First-principles data

LaMnCoSi2 [P4/nmm] | r²SCAN | net moment: 0.00 μB per atom
Ir2Si3 [C2/m] | r²SCAN | energy of formation: -0.61 eV per atom
orthorhombic NbSeO₄ [Cmm2, no. 35] | r²SCAN+rVV10 | net moment: 0.00 μB per atom
ScSbS3 [Pnma] | HSE06+D3 | volume: 19.9 Å³ per atom
monoclinic Fe₁₁Ti₄O₂₀ [C2/c, no. 15] | r²SCAN+U | volume: 11.1 Å³ per atom
tetragonal Ba₂MnF₇ [I4cm, no. 108] | r²SCAN+U | volume: 15.6 Å³ per atom
triclinic BiCu₄O₄ [P1̄, no. 2] | r²SCAN+rVV10 | volume: 12.6 Å³ per atom
rhombohedral Ir₂Si₃Te₃ [R3̄, no. 148], light: 450, lifetime: 1, gap: HSE06, bands: semilocal | a photovoltaic cell's simulation (drift-diffusion, with HSE06's gap and AMSET on r²SCAN's bands) | cell efficiency under the laser at 450 nm: 32.6 % | open-circuit voltage under the laser at 450 nm: 1.08 V | short-circuit current per watt under the laser at 450 nm: 361 mA/W | fill factor under the laser at 450 nm: 84 %